Computed values

CoLaBN in No. 129 by LDA (remark: doubtful: it includes the strain energy of another functional's geometry) => ΔEf -1.09 eV/atom
Ga5Sb3Se3 in Pmm2 by PET-OMAD-S (machine-learned potential) => ΔEf -0.29 eV/atom
CuY3O in No. 63 by BEEF-vdW (remark: doubtful: it includes the strain energy of another functional's geometry) => ΔEf -1.30 eV/atom
NiCoTi2 in No. 38 by PBEsol => ΔEf -0.40 eV/atom
LaSrF5 in No. 15 by AM05 (remark: doubtful: it includes the strain energy of another functional's geometry) => ΔEf -4.06 eV/atom
TiRuRhZn in P4mm by r2SCAN+SOC => ΔEf -0.64 eV/atom
Bi2Sr2O2S3 in No. 12 by HSE06 => ΔEf -1.58 eV/atom
Li6Zn5Sn in Immm by HSE06 => ΔEf -0.18 eV/atom
PbSn2Cd3Na3K3S12 in No. 5 by PBEsol (remark: doubtful: it relaxed to a cell whose proportions differ from the given one's by over 8%) => ΔEf -0.78 eV/atom
Ta7ZrC4 in No. 156 by MACE-MPA-0 (machine-learned potential) => ΔEf -0.62 eV/atom
Al6Ga4PdAgLi6 in No. 189 by r2SCAN+rVV10 => ΔEf -0.31 eV/atom
Ga2Al3InTe3Se3 in No. 8 by optB88-vdW (remark: doubtful: it includes the strain energy of another functional's geometry) => ΔEf -0.55 eV/atom
Hf4P5 in I4/m by TPSS => ΔEf -1.12 eV/atom
AuCu2Ni8 in No. 12 by optPBE-vdW (remark: doubtful: it includes the strain energy of another functional's geometry) => ΔEf 0.07 eV/atom
Cu2Au8Mn in No. 12 by MACE-MPA-0 (machine-learned potential) => ΔEf -0.05 eV/atom
GeO2 in Cc by r2SCAN => ΔEf -1.75 eV/atom; vs experimental value: GeO2 (phase not stated): formation enthalpy = -580 kJ/mol, or -2.004 eV/atom (298 K)
Co8Ga in I4/mmm by r2SCAN => ΔEf -0.05 eV/atom
Ta3Nb2Ge in Cmmm by PBEsol => ΔEf -0.14 eV/atom
PuCs2O2Br4 in No. 12 by PBEsol => ΔEf -2.03 eV/atom
Ag2SeS3 in No. 9 by MS1 (remark: doubtful: it includes the strain energy of another functional's geometry) => ΔEf 0.07 eV/atom
Sc2PdCu in P4/mmm by MS-B86bl (remark: doubtful: it includes the strain energy of another functional's geometry) => ΔEf -0.62 eV/atom
Lu2SrBa2O5Te in No. 139 by r2SCAN => ΔEf -3.22 eV/atom
Sn7Cu4Ni2Sb in No. 6 by r2SCAN (remark: doubtful: it includes the strain energy of another functional's geometry) => ΔEf 0.00 eV/atom
Ti4C3Bi in No. 194 by HSE06 => ΔEf -0.81 eV/atom
In2Sb2S3Te3 in R3m by vdW-DF-cx (remark: doubtful: it includes the strain energy of another functional's geometry) => ΔEf -0.34 eV/atom
L21 SnCuRh2 by LDA (remark: doubtful: it includes the strain energy of another functional's geometry) => ΔEf -0.35 eV/atom
Pb5STe4 in No. 12 by r2SCAN-L (remark: doubtful: it includes the strain energy of another functional's geometry) => ΔEf -0.53 eV/atom
Ta4Nb5 in I4/mmm by r2SCAN+SOC (remark: doubtful: it includes the strain energy of another functional's geometry) => ΔEf 0.00 eV/atom
ZnMg5Cd2Te8 in No. 38 by PET-OMat-S (machine-learned potential) => ΔEf -0.72 eV/atom
CeP2 in No. 14 by BEEF-vdW (remark: doubtful: it includes the strain energy of another functional's geometry) => ΔEf -1.01 eV/atom
Ti2GeO6 in No. 21 by MACE-MPA-0 (machine-learned potential) => ΔEf -2.72 eV/atom
InCd3Ga2Zr10 in No. 42 by PBEsol => ΔEf -0.28 eV/atom